Calculated properties

At the PBEsol level, the (001) Na$_{4}$IrO$_{4}$ surface (I4/m, #87) (7.0 Å film) shows a γ$_{surf}$ of 0.51 J/m².
According to PET-MAD-S 1.6 (machine-learned potential), the (010) Pb$_{3}$S$_{2}$Se surface (Immm, #71) (12.0 Å film) has a γ$_{surf}$ of 0.16 J/m².
At the PBEsol level, the (11-20) InGaNAs surface (P3m1, #156) (3.8 Å film) shows a γ$_{surf}$ of 0.50 J/m².
According to PBEsol, the (010) In$_{6}$P$_{3}$Sb$_{2}$As surface (Cm, #8) (19.5 Å film) has a γ$_{surf}$ of 0.46 J/m².
At the MACE-MPA-0 (machine-learned potential) level, the (11-20) MnMoN$_{2}$ surface (P6$_{3}$/mmc, #194) (4.2 Å film) shows a γ$_{surf}$ of 1.96 J/m².
According to PBEsol, the (10-10) ZrTiN$_{2}$ surface (R-3m, #166) (5.4 Å film) (remark: doubtful: it includes the strain energy of another functional's geometry) has a γ$_{surf}$ of 2.83 J/m².
At the PBE level, the (010) PtPdGe$_{2}$ surface (Pmc2$_{1}$, #26) (12.5 Å film) shows a γ$_{surf}$ of 1.50 J/m².
At the PBE level, the (010) Al$_{5}$PAs$_{3}$Sb surface (Imm2, #44) (4.1 Å film) shows a γ$_{surf}$ of 0.55 J/m².
At the SCAN level, the (111) antifluorite Li$_{2}$Se surface (Fm-3m, #225) (10.3 Å film) shows a γ$_{surf}$ of 0.35 J/m².
According to PET-OMAD-S (machine-learned potential), the (010) surface of Ga2Al3P3As2 (Cm) (5.9 Å film) has a γ$_{surf}$ of 0.90 J/m².
According to PBEsol, the (001) MnFe$_{6}$ surface (C2/m, #12) (7.2 Å film) (remark: doubtful) has a γ$_{surf}$ of 3.79 J/m².
According to PBEsol, the (010) Cd$_{3}$ZnTe$_{4}$ surface (Cm, #8) (9.0 Å film) has a γ$_{surf}$ of 0.24 J/m².